Computed values

a 5-atom Rh cluster on Cu(111) (unreacted with the surface) was studied in RPBE (remark: the same calculation in r2SCAN+rVV10 missed its lab check; the program warned about an electronic state), where its energy of the heaped or upright form less the flat-lying form equals 0.37 eV.

Ir_5 on TiN(111) with the next N plane completely substituted by NH groups (unreacted adsorbed state) was studied in r2SCAN+rVV10 (remark: this method missed its lab check; a lower flat form between the capping groups may have been missed; rests on an intact structure that is metastable against reacting with the surface; an idealized termination), where its energy of the heaped or upright form less the flat-lying form equals -1.78 eV.

Within r2SCAN+rVV10, a 3-atom Pd nanocluster on the hydroxylated α-Al2O3(0001) surface carrying 15.3 bridging OH per nm² (unreacted adsorbed state) (remark: this method missed its lab check; the flat form isn't level) is found to have an energy of the heaped or upright form less the flat-lying form of -0.13 eV.

Pd_6 on clean monoclinic HfO2(-111) (unreacted adsorbed state) was studied in r2SCAN+rVV10 (remark: this method missed its lab check; rests on an intact structure that is metastable against reacting with the surface), where its energy of the heaped or upright form less the flat-lying form equals -0.59 eV.

Within RPBE, Sn cluster with 5 atoms on Ru(0001) (unreacted adsorbed state) (remark: the same calculation in r2SCAN+rVV10 missed its lab check) is found to have an energy of the heaped or upright form less the flat-lying form of 1.16 eV.

Within RPBE, Au cluster with 3 atoms on Mo(110) (unreacted adsorbed state) (remark: the same calculation in r2SCAN+rVV10 missed its lab check) is found to have an energy of the heaped or upright form less the flat-lying form of 0.94 eV.

Within HSE06+D3(BJ)//r2SCAN+rVV10, 6-atom Co cluster on α-SiO2(101) (cristobalite) with a surface F density of 4.9 nm⁻² (unreacted adsorbed state) (remark: the same calculation in r2SCAN+rVV10 missed its lab check; the program warned about an electronic state) is found to have an energy of the heaped or upright form less the flat-lying form of -1.49 eV.

Cu_4 cluster on the clean GaAs(110) surface (unreacted adsorbed state) was studied in r2SCAN+rVV10 (remark: this method missed its lab check; an atom lies within the surface; rests on an intact structure that is metastable against reacting with the surface; the flat form isn't level), where its energy of the heaped or upright form less the flat-lying form equals -0.04 eV.

Within HSE06+D3(BJ)//r2SCAN+rVV10, the Cu_6 cluster on OH/H-terminated Si(100)-(2×1) (one OH and one H per dimer, all OH on the same side of the dimer row) (unreacted adsorbed state) (remark: the same calculation in r2SCAN+rVV10 missed its lab check; an atom lies within the surface; rests on an intact structure that is metastable against reacting with the surface; the flat form isn't level) is found to have an energy of the heaped or upright form less the flat-lying form of -0.01 eV.

a 4-atom Al cluster on monolayer MoS2 (unreacted with the surface) was studied in DFT-PBEsol (remark: the same calculation in r2SCAN+rVV10 missed its lab check), where its energy of the heaped or upright form less the flat-lying form equals 0.54 eV.

Within r2SCAN+rVV10, a 5-atom Cu cluster on bare W-terminated WC(0001) (unreacted adsorbed state) (remark: this method missed its lab check) is found to have an energy of the heaped or upright form less the flat-lying form of 1.01 eV.

Within r2SCAN+rVV10, a 6-atom Au cluster on graphene (unreacted with the surface) (remark: this method missed its lab check) is found to have an energy of the heaped or upright form less the flat-lying form of 0.22 eV.

Within RPBE, a 5-atom Cu cluster on bare CoSi2(111), ending in a Si-Co-Si trilayer (unreacted with the surface) (remark: the same calculation in r2SCAN+rVV10 missed its lab check; a larger cell may hold a lower, longer shape) is found to have an energy of the heaped or upright form less the flat-lying form of 0.73 eV.

a 5-atom Al cluster on bare Ge(100), with buckled dimers (p(2×2)) (unreacted with the surface) was studied in DFT-PBEsol (remark: the same calculation in r2SCAN+rVV10 missed its lab check; a much lower form may have been missed; rests on an intact structure that is metastable against reacting with the surface; the flat form isn't level), where its energy of the heaped or upright form less the flat-lying form equals 1.29 eV.

Within r2SCAN+rVV10, Ta_6 cluster on the clean GaN(10-10) surface (unreacted adsorbed state) (remark: this method missed its lab check; a larger cell may hold a lower, longer shape; rests on an intact structure that is metastable against reacting with the surface; the flat form isn't level) is found to have an energy of the heaped or upright form less the flat-lying form of 0.70 eV.

W cluster with 6 atoms on Al(111) (unreacted adsorbed state) was studied in r2SCAN+rVV10 (remark: this method missed its lab check; rests on an intact structure that is metastable against reacting with the surface), where its energy of the heaped or upright form less the flat-lying form equals -0.34 eV.